Calculated properties

DFT (r2SCAN) run on cubic InP (indium phosphide) in F-43m, oxygen on the phosphorus sublattice at the In-core 90° Shockley partial dislocation, Burgers vector 1/6⟨112⟩, line along ⟨110⟩, glide plane (111), core structure: glide set, with the double-period reconstruction, one defect per 16.7 Å of line (remark: not checked against measurements) finished: bulk defect level (+1/0) above Ev = 0.87 eV
DFT (r2SCAN) run on SiC in F-43m, interstitial Li at the perfect screw dislocation, Burgers vector 1/2⟨110⟩, line along ⟨110⟩, core structure: glide set, reconstructed with a double period, one defect per 12.3 Å of line (remark: not checked against measurements) finished: Fermi level above the bulk VBM at which the defect at the core changes between charge states +1 and 0 = 1.18 eV, Fermi level above the bulk VBM at which the defect at the core changes between charge states 0 and -1 = 1.69 eV
HSE06 on r2SCAN geometries run on GaAs in F-43m, Ni on Ga's site at the As core of the Frank partial of vacancy type, Burgers vector 1/3⟨111⟩, line along ⟨110⟩, fault plane (111), lowest core structure found, one defect per 16.0 Å of line (remark: not checked against measurements; includes the potential of a charged line, which depends on the cell) finished: Fermi level above the bulk VBM at which the defect at the core changes between charge states +1 and 0 = 0.41 eV, Fermi level above the bulk VBM at which the defect at the core changes between charge states 0 and -1 = 0.63 eV, Fermi level above the bulk VBM at which the defect at the core changes between charge states -1 and -2 = 0.90 eV